Simulation summary

DD-PBE0 on HSE06 geometries run on diamond cubic Si (space group Fd-3m), Tc on Si's site, charge +1, spin 1, about Td symmetry, nucleus: Si with 4 Si at 2.35 to 2.37 Å, 3.89 Å from the atom with the most spin, mean of 12 alike (remark: not fully relaxed) finished: N↑ − N↓ in the atom's Voronoi cell = 0.020 electrons
r²SCAN on HSE06 geometries run on diamond-cubic Ge (space group Fd-3m), vacancy of Ge, at the measured lattice, charge -2, spin 1, about C3v symmetry, nucleus: Ge with 4 Ge at 2.46 to 2.52 Å, 4.44 Å from the atom with the most spin, mean of 3 alike (remark: the ground state is unsure; probably depends on the cell's size; sensitive to the k-mesh) finished: N↑ − N↓ in the atom's Voronoi cell = 0.020 electrons
r²SCAN on HSE06 geometries run on beta-trisilicon tetranitride, Ti interstitial, charge 0, spin 1, about Ci symmetry, nucleus: Si with 4 N at 1.73 to 1.74 Å, 3.47 Å from the atom with the most spin, mean of 2 alike, the lower in isotropic coupling's size of 2 such (remark: this charge is never the stable one) finished: N↑ − N↓ in the atom's Voronoi cell = 0.000 electrons
PBEsol on HSE06 geometries run on alpha-quartz silicon dioxide, B-Mg pair (B_Si–Mg_Si), charge -2, spin 1/2, about C1 symmetry, nucleus: Si with 4 O at 1.59 to 1.62 Å, 3.48 Å from the atom with the most spin finished: N↑ − N↓ in the atom's Voronoi cell = 0.002 electrons
PBEsol on HSE06 geometries run on zinc-blende indium(III) phosphide, In monovacancy, charge 0, spin 1/2, about Cs symmetry, nucleus: P with 4 In at 2.55 to 2.59 Å, 2.59 Å from the atom with the most spin (remark: a lower, rearranged state exists; the state is in doubt) finished: N↑ − N↓ in the atom's Voronoi cell = 0.058 electrons
HSE run on zinc-blende SiGe, Si monovacancy, an ordered alloy, charge +1, spin 1/2, about C3v symmetry, nucleus: Ge with 4 Si at 2.40 to 2.41 Å, 4.0 Å from the atom with the most spin, mean of 3 alike (remark: sensitive to the k-mesh) finished: N↑ − N↓ in the atom's Voronoi cell = 0.035 electrons, site-projected net spin of s character (PAW sphere) = 0.003 electrons, spin-up minus spin-down p occupation in the atom's PAW sphere = 0.019 electrons, d-orbital spin population in the atom's PAW sphere = 0.001 electrons
r²SCAN on HSE06 geometries run on 4H-carborundum, Y substitutional on Si, 4H polytype, charge 0, spin 1/2, on the quasi-cubic site of Si, about Cs symmetry, nucleus: C with 4 Si at 1.86 to 1.89 Å, 2.91 Å from the atom with the most spin, mean of 2 alike finished: N↑ − N↓ in the atom's Voronoi cell = 0.014 electrons
r²SCAN on HSE06 geometries run on sinoite (disilicon dinitride oxide), Fe substitutional on Si, charge 0, spin 2, about C1 symmetry, nucleus: Si with 1 O at 1.62 Å and 3 N at 1.72 to 1.73 Å, 3.14 Å from the atom with the most spin finished: N↑ − N↓ in the atom's Voronoi cell = 0.010 electrons
r²SCAN on HSE06 geometries run on bixbyite In2O3 (space group Ia-3), Cr on In's site, charge 0, spin 3/2, on the In site with 6 O at a mean 2.18 Å, about S6 symmetry, nucleus: In with 6 O at 2.13 to 2.24 Å, 3.81 Å from the atom with the most spin, mean of 6 alike finished: N↑ − N↓ in the atom's Voronoi cell = 0.002 electrons
PBEsol on HSE06 geometries run on monoclinic hafnium dioxide, Au substitutional on Hf, charge -2, spin 1/2, about C1 symmetry, nucleus: Hf with 7 O at 1.99 to 2.27 Å, 3.66 Å from the atom with the most spin finished: N↑ − N↓ in the atom's Voronoi cell = 0.008 electrons
HSE run on A-type lanthanum(III) oxide, lanthanum–oxygen divacancy (V_La–V_O), charge -2, spin 1/2, on the O site with 4 La at a mean 2.39 Å, about Cs symmetry, nucleus: La with 6 O at 2.31 to 2.83 Å, with the most spin finished: N↑ − N↓ in the atom's Voronoi cell = 0.217 electrons, site-projected net spin of s character (PAW sphere) = 0.006 electrons, spin-up minus spin-down p occupation in the atom's PAW sphere = 0.006 electrons, d-orbital spin population in the atom's PAW sphere = 0.057 electrons, f-orbital spin population in the atom's PAW sphere = 0.005 electrons
DD-PBE0 on HSE06 geometries run on zircon-type ZrSiO4, Zr monovacancy, charge -3, spin 1/2, about Cs symmetry, nucleus: Si with 4 O at 1.60 to 1.69 Å, 1.69 Å from the atom with the most spin (remark: this charge is never the stable one; the state is in doubt) finished: N↑ − N↓ in the atom's Voronoi cell = -0.004 electrons